* a parallel bilayer of GaS in AbbA BccB stacking, at +2% biaxial strain, sites lettered from the bottom, anions in capitals: DFT (LDA) (remark: not checked against measurements) vertical separation between the closest atomic planes of neighboring layers 2.979 Å, Δφ (electrostatic potential in vacuum, above minus below) -17.0 mV, interlayer shear mode of rigid layers 17.9 cm-1, interlayer breathing mode of rigid layers 30.3 cm-1, difference in mean electrostatic potential at the atomic sites (upper layer minus lower) -18.7 mV
* monolayer SnSSe on monolayer ZrS$_{2}$, Se-Sn-S from the bottom, in AbC AbC stacking, stacking listed bottom to top, anions in uppercase, layers strained to a common in-plane lattice constant: DFT (LDA) (remark: not checked against measurements) vertical separation between the closest atomic planes of neighboring layers 2.844 Å, Δφ (electrostatic potential in vacuum, above minus below) -255.0 mV, interlayer shear mode of rigid layers 18.1 cm-1, interlayer breathing mode of rigid layers 38.7 cm-1
* a parallel bilayer of MoSi2N4 in AbBcBbA BcCaCcB stacking, under a vertical pressure of 1 GPa, sites lettered from the bottom, anions in capitals: rev-vdW-DF2 (remark: not checked against measurements) vertical separation between the closest atomic planes of neighboring layers 2.902 Å, Δφ (electrostatic potential in vacuum, above minus below) 169.0 mV, interlayer shear mode of rigid layers 20.0 cm-1, interlayer breathing mode of rigid layers 38.0 cm-1, difference in mean electrostatic potential at the atomic sites (upper layer minus lower) 164.7 mV